First-principles data

We ran r²SCAN on Sr2Rh2Al (Immm) and found that its interband ε2 (3 eV) is 10 and its interband ε2 (5 eV) is 4.1.
When MoP (P-6m2) is calculated with r²SCAN, the interband ε2 (3 eV) is 17 and the interband ε2 (5 eV) is 19.
We ran r²SCAN on Sr2Ag3Al4Si (P-4m2) and found that its interband ε2 (0.5 eV) is 68, its interband ε2 (0.75 eV) is 60, its interband ε2 (1 eV) is 26, its interband ε2 (1.25 eV) is 14, its interband ε2 (1.5 eV) is 10 and its interband ε2 (2 eV) is 19.
We ran r²SCAN on BaRh2GeAs (I4mm) and found that its interband ε2 (0.5 eV) is 26, its interband ε2 (0.75 eV) is 20, its interband ε2 (1 eV) is 19, its interband ε2 (1.25 eV) is 18, its interband ε2 (1.5 eV) is 15 and its interband ε2 (2 eV) is 15.
We ran r²SCAN on FeAl6 (Cmcm) and found that its interband ε2 (3 eV) is 36 and its interband ε2 (5 eV) is 7.2.
We ran r²SCAN on Pt2FeAl (P4/mmm) and found that its interband ε2 (3 eV) is 11 and its interband ε2 (5 eV) is 7.4.
We ran r²SCAN on Y2Cu2Ga (Immm) and found that its interband ε2 (0.5 eV) is 49, its interband ε2 (0.75 eV) is 39, its interband ε2 (1 eV) is 42, its interband ε2 (1.25 eV) is 33, its interband ε2 (1.5 eV) is 27 and its interband ε2 (2 eV) is 15.
We ran r²SCAN on Sc3CSb (Cmmm) and found that its interband ε2 (0.5 eV) is 26, its interband ε2 (0.75 eV) is 24, its interband ε2 (1 eV) is 18, its interband ε2 (1.25 eV) is 13, its interband ε2 (1.5 eV) is 13 and its interband ε2 (2 eV) is 12.
We ran r²SCAN on YFeBN (P4/nmm) and found that its interband ε2 (3 eV) is 10 and its interband ε2 (5 eV) is 5.1.
We ran r²SCAN on Hf2FeZn (P4/mmm) and found that its interband ε2 (3 eV) is 18 and its interband ε2 (5 eV) is 9.2.
When LaNiAs2 (I-4m2) is calculated with r²SCAN, the interband ε2 (0.5 eV) is 32, the interband ε2 (0.75 eV) is 23, the interband ε2 (1 eV) is 14, the interband ε2 (1.25 eV) is 16, the interband ε2 (1.5 eV) is 16 and the interband ε2 (2 eV) is 15.
When Ti3CS (Cmcm) is calculated with r²SCAN, the interband ε2 (0.5 eV) is 59, the interband ε2 (0.75 eV) is 59, the interband ε2 (1 eV) is 50, the interband ε2 (1.25 eV) is 37, the interband ε2 (1.5 eV) is 27 and the interband ε2 (2 eV) is 20.
When Pd4Cu3Ga (I4/mmm) is calculated with r²SCAN, the interband ε2 (0.5 eV) is 38, the interband ε2 (0.75 eV) is 39, the interband ε2 (1 eV) is 37, the interband ε2 (1.25 eV) is 30, the interband ε2 (1.5 eV) is 26 and the interband ε2 (2 eV) is 17.
We ran r²SCAN on Ba2RhCuGa6 (R-3m) and found that its interband ε2 (3 eV) is 13 and its interband ε2 (5 eV) is 5.8.
We ran r²SCAN on NbNi4Al3 (R-3m) and found that its interband ε2 (0.5 eV) is 48, its interband ε2 (0.75 eV) is 39, its interband ε2 (1 eV) is 24, its interband ε2 (1.25 eV) is 27, its interband ε2 (1.5 eV) is 26 and its interband ε2 (2 eV) is 19.
When PdPt3B2 (Pm) is calculated with r²SCAN, the interband ε2 (3 eV) is 12 and the interband ε2 (5 eV) is 12.
We ran r²SCAN on Ti5WRh4 (P4/mmm) and found that its interband ε2 (0.5 eV) is 63, its interband ε2 (0.75 eV) is 49, its interband ε2 (1 eV) is 37, its interband ε2 (1.25 eV) is 35, its interband ε2 (1.5 eV) is 28 and its interband ε2 (2 eV) is 19.
We ran r²SCAN on AgIn5Ga4 (P4/mmm) and found that its interband ε2 (3 eV) is 4.9 and its interband ε2 (5 eV) is 1.3.
We ran r²SCAN on BaCd2F7 (I4/mmm) and found that its interband ε2 (3 eV) is 0.04 and its interband ε2 (5 eV) is 0.06.
When Ca2Fe2O7 (Fd-3m) is calculated with r²SCAN+U, the interband ε2 (0.5 eV) is 22, the interband ε2 (0.75 eV) is 6.3, the interband ε2 (1 eV) is 17, the interband ε2 (1.25 eV) is 12, the interband ε2 (1.5 eV) is 14 and the interband ε2 (2 eV) is 13.
We ran r²SCAN+rVV10 on La4BiPTe2 (P2/m) and found that its interband ε2 (3 eV) is 8.3 and its interband ε2 (5 eV) is 8.7.
We ran r²SCAN on Zr3CSe3 (P21/m) and found that its interband ε2 (3 eV) is 8.5 and its interband ε2 (5 eV) is 9.3.
We ran r²SCAN on La4In3Sn (I4/mmm) and found that its interband ε2 (3 eV) is 9.8 and its interband ε2 (5 eV) is 5.8.
We ran r²SCAN on LaPd2Si (Pnma) and found that its interband ε2 (3 eV) is 13 and its interband ε2 (5 eV) is 7.9.
When LaAlGe (lanthanum aluminum germanide) (P-6m2) is calculated with r²SCAN, the interband ε2 (3 eV) is 13 and the interband ε2 (5 eV) is 9.8.
When Pt2Cu3Au3 (Immm) is calculated with r²SCAN, the interband ε2 (0.5 eV) is 74, the interband ε2 (0.75 eV) is 36, the interband ε2 (1 eV) is 26, the interband ε2 (1.25 eV) is 24, the interband ε2 (1.5 eV) is 21 and the interband ε2 (2 eV) is 16.
When Au4Zn3 (R-3m) is calculated with r²SCAN, the interband ε2 (3 eV) is 5.4 and the interband ε2 (5 eV) is 3.8.
When ScRu2Ge2 (I4/mmm) is calculated with r²SCAN, the interband ε2 (3 eV) is 12 and the interband ε2 (5 eV) is 9.6.
We ran r²SCAN on α-zirconium (P6_3/mmc) and found that its interband ε2 (3 eV) is 16 and its interband ε2 (5 eV) is 8.2.
We ran r²SCAN on Mg8AgSn2 (C2/m) and found that its interband ε2 (0.5 eV) is 63, its interband ε2 (0.75 eV) is 47, its interband ε2 (1 eV) is 48, its interband ε2 (1.25 eV) is 47, its interband ε2 (1.5 eV) is 41 and its interband ε2 (2 eV) is 32.
When Mg6PdIn (P4/mmm) is calculated with r²SCAN, the interband ε2 (3 eV) is 6.4 and the interband ε2 (5 eV) is 1.9.
When Zr2MnFe3 (P63/mmc) is calculated with r²SCAN, the interband ε2 (0.5 eV) is 52, the interband ε2 (0.75 eV) is 60, the interband ε2 (1 eV) is 36, the interband ε2 (1.25 eV) is 34, the interband ε2 (1.5 eV) is 34 and the interband ε2 (2 eV) is 28.